Calculated properties

According to PBEsol, Mg3ZnSe4 in No. 187 has a computed band gap of 0.71 eV.
According to r2SCAN, a sheet of VMoO5 (+2% uniaxial strain in its plane, at right angles to a shortest lattice vector) has a strain energy of 0.166 meV per atom and an in-plane uniaxial stress (+ tensile, − compressive) of -0.132 N/m.
At the MS2 level, InLiSe in No. 123 (remark: doubtful: it includes the strain energy of another functional's geometry) shows a formation enthalpy of -0.49 eV/atom.
According to r2SCAN+rVV10, Sn3GeSe4 in No. 6 (-0.5% biaxial strain in the (001) plane) has a distance from tin to the furthest atom in its first coordination sphere of 2.800 Å and a lattice strain perpendicular to the (001) planes of 0.224 %.
At the vdW-DF-C09 level, Sn2GeSiO8 in Pmmm shows a computed band gap of 0.67 eV.
According to PBEsol, rock-salt CuO (at 4 GPa) has a density of states at the Fermi level of 0.692 states/eV per atom and an average band velocity magnitude at E_F of 4.858 10⁵ m/s.
According to PBE, WVS4 in No. 187 has a net magnetization of 0.12 μ_B/atom.
At the PBEsol level, a sheet of WS2 (+1% biaxial strain in its plane) (remark: doubtful) shows a harmonic average of the effective mass of holes over crystal directions of 0.396 m_0.
At the PET-MAD-S 1.6 (machine-learned potential) level, SnSi3Ge4 in No. 38 (at 2 GPa) shows a volume per atom of 22.5 Å³/atom.
According to LDA (VWN), RhAl3 in R-3m has an average DOS within approximately ±0.2 eV of the Fermi level of 0.452 states/eV per atom and an average band velocity magnitude at E_F of 5.964 10⁵ m/s.
At the LDA level, Ag2CoSn in No. 225 shows a formation enthalpy of 0.33 eV/atom.
At the PBEsol level, C14 Laves phase NbFe2 (-1.5% biaxial strain in the (0001) plane) (remark: doubtful) shows an a-axis lattice constant of 4.645 Å, a c of 7.841 Å, a crystal density of 9.274 g/cm³, a mean nearest-neighbor separation of 2.445 Å, a shortest bond length from Fe to its first coordination sphere of 2.271 Å and a distance from iron to the furthest atom in its first coordination sphere of 2.392 Å. Measurements on unstrained NbFe2 (MgZn2 type, P63/mmc) find a = 4.82, c = 7.87 Å (inclusions in sintered Nd-Fe-B magnet).
According to SevenNet-0 (machine-learned potential), LaScO3 in No. 156 (remark: without LO-TO splitting) has an ω_max(Γ) of 589 cm⁻¹.
At the PBE level, ZrV3O8 in No. 115 shows an average DOS within approximately ±0.4 eV of the Fermi level of 0.525 states/eV per atom and a DOS spin polarization near E_F of 95.60 %.
According to PET-OMat-S (machine-learned potential), antiperovskite Mn3AlN in No. 221 has a volume per atom of 10.7 Å³/atom.
According to rev-vdW-DF2, BePbSTe in No. 160 has a volume per atom of 23.1 Å³/atom.